PBEsol (partly with r2SCAN force constants) + T-matrix and Boltzmann transport run on indium gallium zinc oxide (ZnInGaO₄) (R3m), Mgᵢ, ordered structure, charge state +2, phonon-carrier scattering neglected, directionally averaged (remark: the same calculation in r2SCAN missed its lab check on dopants that give free carriers; the defect's scattering is probably a little low; the real, disordered material conducts heat much less well) finished: threshold defect concentration (lowering the lattice thermal conductivity at 300 K by 10%) = 3.3e+19 cm⁻³, threshold defect concentration (lowering the lattice thermal conductivity at 300 K by 50%) = 8.5e+20 cm⁻³